First-principles data

## RaSnSeS<sub>2</sub> in Pnma, No. 62
r2SCAN results
electron-phonon coupling λ with 0.1 electrons per atom in r2SCAN: 0.65
logarithmic mean energy of the phonons that couple with 0.1 electrons per atom in r2SCAN: 13.2 meV
superconducting temperature by anisotropic theory with 0.1 electrons per atom in r2SCAN: 3.9 K
superconducting temperature with 0.1 electrons per atom in r2SCAN: 3.9 K

## rutile germanium(IV) oxide
r2SCAN results
electron-phonon coupling λ with 0.1 electrons per atom in r2SCAN: 1.69
logarithmic mean energy of the phonons that couple with 0.1 electrons per atom in r2SCAN: 29.4 meV
superconducting temperature by anisotropic theory with 0.1 electrons per atom in r2SCAN: 51.1 K
superconducting temperature with 0.1 electrons per atom in r2SCAN: 48.8 K

## 6H-SiC in P63mc
r2SCAN results
electron-phonon coupling λ with 0.1 electrons per atom in r2SCAN: 0.31
logarithmic mean energy of the phonons that couple with 0.1 electrons per atom in r2SCAN: 53.3 meV
superconducting temperature by anisotropic theory with 0.1 electrons per atom in r2SCAN: 0.3 K
superconducting temperature with 0.1 electrons per atom in r2SCAN: 0.3 K
experiment: SiC (3C, F-43m): superconducting temperature 1.4 K (heavily boron-doped bulk, effective B concentration above 1e21 cm-3, approximate)

## CdSc<sub>2</sub>O<sub>4</sub> in Cmcm, No. 63
r2SCAN results
electron-phonon coupling λ with 0.1 electrons per atom in r2SCAN: 0.35
logarithmic mean energy of the phonons that couple with 0.1 electrons per atom in r2SCAN: 33.3 meV
superconducting temperature by anisotropic theory with 0.1 electrons per atom in r2SCAN: 0.7 K
superconducting temperature with 0.1 electrons per atom in r2SCAN: 0.6 K

## CaAgBi in P6<sub>3</sub>mc, No. 186
r2SCAN results
electron-phonon coupling λ with 0.1 electrons per atom in r2SCAN: 0.64
logarithmic mean energy of the phonons that couple with 0.1 electrons per atom in r2SCAN: 5.5 meV
superconducting temperature by anisotropic theory with 0.1 electrons per atom in r2SCAN: 1.7 K
superconducting temperature with 0.1 electrons per atom in r2SCAN: 1.6 K